DFT results

DFT (r2SCAN) run on tetragonal ZnTi2Ge in I4/mmm, tetragonal finished: density = 6.400 g/cm³, mean distance to the nearest neighbour = 2.774 Å, lattice constant a = 3.940 Å, lattice constant c = 7.813 Å, mean distance from the Ge site to its 12 nearest neighbours = 2.778 Å
DFT (r2SCAN) run on orthorhombic Ta2ZrGe2Si4 in C222, orthorhombic finished: density = 8.423 g/cm³, mean distance to the nearest neighbour = 2.596 Å, lattice constant a = 4.915 Å, lattice constant b = 8.466 Å, lattice constant c = 6.734 Å, mean distance from the Zr site to its 10 nearest neighbours = 2.779 Å
DFT (r2SCAN) run on monoclinic Pd2Ta3HfSi4 in Cm, monoclinic finished: density = 11.34 g/cm³, mean distance to the nearest neighbour = 2.483 Å, lattice constant a = 8.616 Å, lattice constant b = 5.240 Å, lattice constant c = 7.555 Å, β of the conventional cell = 116.0 °
DFT (r2SCAN) run on tetragonal Na2Mg2PBi in P4mm, tetragonal finished: density = 3.727 g/cm³, mean distance to the nearest neighbour = 2.828 Å, lattice constant a = 4.503 Å, lattice constant c = 7.351 Å, mean distance from the Na site to its first shell of neighbours = 3.457 Å
DFT (r2SCAN) run on cubic SnPb3O in Pm-3m, cubic finished: density = 9.771 g/cm³, mean distance to the nearest neighbour = 2.732 Å, lattice constant a = 5.047 Å, mean distance from Pb to its 2 nearest neighbours = 2.523 Å
DFT (r2SCAN) run on tetragonal AuRhCa2N in P4/mmm, tetragonal finished: density = 6.918 g/cm³, mean distance to the nearest neighbour = 2.383 Å, lattice constant a = 5.009 Å, lattice constant c = 3.770 Å, mean distance from the Au site to its 22 nearest neighbours = 3.586 Å
DFT (r2SCAN) run on orthorhombic PtAl3Mo4 in Cmm2, orthorhombic finished: density = 9.014 g/cm³, mean distance to the nearest neighbour = 2.627 Å, lattice constant a = 5.394 Å, lattice constant b = 9.074 Å, lattice constant c = 4.967 Å, mean distance from the Al site to its 12 nearest neighbours = 2.784 Å
DFT (r2SCAN) run on orthorhombic Ga5As4Bi in Imm2, orthorhombic finished: density = 5.838 g/cm³, mean distance to the nearest neighbour = 2.480 Å, lattice constant a = 4.102 Å, lattice constant b = 20.52 Å, lattice constant c = 5.793 Å, mean distance from the Bi site to its 4 nearest neighbours = 2.677 Å
DFT (r2SCAN) run on cubic VHf3C4 in Pm-3m, cubic finished: density = 11.27 g/cm³, mean distance to the nearest neighbour = 2.269 Å, lattice constant a = 4.539 Å, mean distance from Hf to its 6 nearest neighbours = 2.269 Å, mean distance from V to its 6 nearest neighbours = 2.269 Å
DFT-PBEsol run on tetragonal Zr2Hf2CN3 in P4/mmm, tetragonal finished: density = 10.43 g/cm³, mean distance to the nearest neighbour = 2.276 Å, lattice constant a = 4.557 Å, lattice constant c = 4.553 Å, mean distance from the Zr site to its 6 nearest neighbours = 2.278 Å
DFT (r2SCAN) run on monoclinic V2W2CN3 in Pm, monoclinic finished: density = 11.37 g/cm³, mean distance to the nearest neighbour = 2.074 Å, lattice constant a = 5.080 Å, lattice constant b = 2.945 Å, lattice constant c = 5.434 Å, β of the conventional cell = 109.8 °
DFT (r2SCAN) run on orthorhombic AgScBaTe3 in Cmcm, orthorhombic finished: density = 6.011 g/cm³, mean distance to the nearest neighbour = 2.924 Å, lattice constant a = 4.441 Å, lattice constant b = 14.92 Å, lattice constant c = 11.22 Å, mean distance from Te to its 3 nearest neighbours = 2.906 Å
r2SCAN+rVV10 run on BaPbBr4 in P-1 finished: density = 4.825 g/cm³, mean distance to the nearest neighbour = 3.064 Å, mean distance from Ba to its 6 nearest neighbours = 3.207 Å
DFT (r2SCAN) run on NbHf2SiC4 in P3m1 finished: density = 7.769 g/cm³, mean distance to the nearest neighbour = 2.032 Å, lattice constant a = 3.393 Å, lattice constant c = 11.28 Å, mean distance from the Hf site to its 4 nearest neighbours = 2.144 Å
DFT (r2SCAN) run on tetragonal TaK2RbSe4 in I-42m, tetragonal finished: density = 3.650 g/cm³, mean distance to the nearest neighbour = 2.752 Å, lattice constant a = 8.285 Å, lattice constant c = 8.756 Å, mean distance from K to its 4 nearest neighbours = 3.189 Å
hybrid DFT (HSE06) run on rhombohedral Ir3CoSb4Se4 in R3, rhombohedral finished: density = 10.29 g/cm³, mean distance to the nearest neighbour = 2.514 Å, lattice constant a = 8.687 Å, lattice constant c = 10.65 Å, mean distance from the Se site to its 4 nearest neighbours = 2.545 Å
DFT (r2SCAN) run on rhombohedral Ge5SnN8 in R-3m, rhombohedral finished: density = 6.737 g/cm³, mean distance to the nearest neighbour = 1.941 Å, lattice constant a = 5.897 Å, lattice constant c = 14.58 Å, mean distance from the Sn site to its 6 nearest neighbours = 2.105 Å
DFT-PBEsol run on tetragonal Zn2AsBr in P-4m2, tetragonal finished: density = 4.880 g/cm³, mean distance to the nearest neighbour = 2.444 Å, lattice constant a = 4.172 Å, lattice constant c = 5.582 Å, mean distance from the As site to its 4 nearest neighbours = 2.367 Å
DFT (r2SCAN) run on Ta2NbPt in P4/mmm finished: density = 15.79 g/cm³, mean distance to the nearest neighbour = 2.816 Å, lattice constant a = 4.451 Å, lattice constant c = 3.450 Å, mean distance from the Pt site to its 8 nearest neighbours = 2.816 Å
DFT (r2SCAN) run on HfTi3Sn8 in P422 finished: density = 7.390 g/cm³, mean distance to the nearest neighbour = 2.882 Å, lattice constant a = 6.965 Å, lattice constant c = 5.891 Å, mean distance from Hf to its 10 nearest neighbours = 2.958 Å, mean distance from Ti to its 10 nearest neighbours = 2.908 Å
DFT (r2SCAN) run on monoclinic VTaCaO6 in Cm, monoclinic finished: density = 5.218 g/cm³, mean distance to the nearest neighbour = 1.860 Å, lattice constant a = 9.632 Å, lattice constant b = 3.729 Å, lattice constant c = 7.181 Å, β of the conventional cell = 114.8 °
DFT (r2SCAN) run on monoclinic Y2InSc2N5 in C2/m, monoclinic finished: density = 5.791 g/cm³, mean distance to the nearest neighbour = 2.282 Å, lattice constant a = 11.05 Å, lattice constant b = 3.339 Å, lattice constant c = 8.116 Å, β of the conventional cell = 120.0 °
DFT (r2SCAN) run on CdZn4Se5 in R3m finished: density = 5.345 g/cm³, mean distance to the nearest neighbour = 2.469 Å, lattice constant a = 4.059 Å, lattice constant c = 50.22 Å, mean distance from the Se site to its 4 nearest neighbours = 2.496 Å
DFT (r2SCAN) run on Mg2IrCuN2 in Pmmm finished: density = 6.856 g/cm³, mean distance to the nearest neighbour = 1.989 Å, lattice constant a = 3.627 Å, lattice constant b = 3.649 Å, lattice constant c = 6.082 Å, mean distance from the Mg site to its 4 nearest neighbours = 2.371 Å